First-principles data

bismuth sulfide Bi2S3, freestanding sheet | DFT (LDA) | average two-dimensional elastic modulus E_2D 74.19 N/m
ordered InTe0.5Se0.5, freestanding sheet | PET-OMat-S (machine-learned potential) | average two-dimensional elastic modulus E_2D 41.59 N/m
molybdenum sulfide MoS2, freestanding sheet | revPBE | average two-dimensional elastic modulus E_2D 120.1 N/m
ZnGa2Se4, sheet | DFT (r2SCAN) | average two-dimensional elastic modulus E_2D 107.9 N/m
gallium telluride GaTe, freestanding sheet | r2SCAN+SOC | average two-dimensional elastic modulus E_2D 62.70 N/m
yttrium iodide YI3, freestanding sheet | DFT (PBE) | average two-dimensional elastic modulus E_2D 11.42 N/m
ordered In0.5Ga0.5Se, freestanding sheet | PBE+D3 | average two-dimensional elastic modulus E_2D 57.43 N/m
ordered Hg0.5Zn0.5Br2, freestanding sheet | DFT (LDA) | average two-dimensional elastic modulus E_2D 26.78 N/m
tin oxide SnO, freestanding sheet | PW91 | average two-dimensional elastic modulus E_2D 64.11 N/m
Sb2SeTe2, freestanding sheet | DFT (PBE) | average two-dimensional elastic modulus E_2D 62.28 N/m
As, freestanding sheet | DFT (LDA) | average two-dimensional elastic modulus E_2D 56.79 N/m
MnPO3, freestanding sheet | DFT (PBE) (remark: not the ground state) | average two-dimensional elastic modulus E_2D 65.81 N/m